DFT results

r2SCAN meta-GGA run on Sc3Zn2Cd (space group P4/mmm) finished: phonon-limited resistivity at 300 K = 27 μΩ cm